Calculated properties

Q: What does ωB97X-D3(BJ) give for the gas-phase reaction Si(CH3)3(NHSi(CH3)3) + Si(NH2)(OSiH3)3 → Si(CH3)3(NH2) + Si(CH3)3(NHSi(OSiH3)3) (second reactant: a molecular model of an amino group on oxide; surface modeled: silicon oxynitride)?
A: The Si-N bond length in the first product (bond formed by the reaction) is 1.73 Å, the Mayer bond index for the Si-N bond formed in the first product is 1.15, the Hirshfeld charge q(Si) in the first product is 0.41 e, the interatomic distance R(Si-N) of the newly created bond in the second product is 1.69 Å, the Mayer bond order between the newly bonded Si and N atoms in the second product is 1.25 and the Hirshfeld net atomic charge on the silicon atom at the site of reaction in the second product is 0.58 e.

Task: estimate the B3LYP-D4/C-PCM result for the fourth transition state in the aqueous cleavage of the Si-N bond of Si(NH2)2(OH)-NHSiH3 (a cluster model of silicon nitride) by water (4 further explicit waters, in pure water, associative path; at this point: H transfer).
Answer: d(Si–N) for the bond to the leaving group 2.049 Å and modulus of the imaginary frequency ω_i 428 cm^-1

Task: estimate the B3LYP-D4/C-PCM result for the first intermediate in the aqueous acid hydrolysis of the Si-N bond of SiF3-N(SiH3)2 (a cluster model of silicon nitride) with H3O⁺ (6 further explicit waters, etchant at 1 mol/L, associative path; at this point: adduct).
Answer: d(Si–N) for the bond to the leaving group 1.726 Å, silicon–oxygen distance in the new bond 1.724 Å and angle of the new bond relative to the bond to the leaving group 123 °

Task: estimate the B3LYP-D4/C-PCM result for the fourth transition state in the aqueous cleavage of the Si-N bond of SiF3-NHSi(CH3)3 (a cluster model of SiCN) by acid hydrolysis with H3O⁺ (3 further explicit waters, etchant at 1 mol/L, associative path; at this point: Si-N breaks and H transfer).
Answer: d(Si–N) for the bond to the leaving group 2.862 Å and modulus of the imaginary frequency ω_i 130 cm^-1

Task: estimate the B3LYP-D4/C-PCM result for the second intermediate in the aqueous cleavage of the Si-N bond of Si(NH2)2-NH in the ring Si(NH2)2NH(SiH2NH)3 (a cluster model of silicon nitride) by HF with H3O⁺ (3 further explicit waters, etchant at 1 mol/L, its parts already together, associative path; at this point: adduct).
Answer: d(Si–N) for the bond to the leaving group 1.755 Å, silicon–oxygen distance in the new bond 1.656 Å and angle of the new bond relative to the bond to the leaving group 116 °

Task: estimate the ωB97X-D3(BJ) result for the product complex of the gas-phase ligand exchange Zr(N(CH3)2)4 + SiH2Cl2 → Zr(N(CH3)2)3Cl + SiH2ClN(CH3)2 (singlet state).
Answer: silicon–nitrogen distance for the bond that the reaction forms 1.81 Å and Mayer bond order of the new Si–N bond made by the reaction 0.82